With r2SCAN meta-GGA, we obtain for LiNbO3 (space group P4/mbm) (remark: doubtful: it includes the strain energy of another functional's geometry) a relative energy E_rel (reference: R3c structure) of 113.5 meV atom⁻¹.
With DFT-LDA, we obtain for LiO3Ta (space group P4/mbm) a relative energy E_rel (reference: R3c structure) of 97.59 meV atom⁻¹.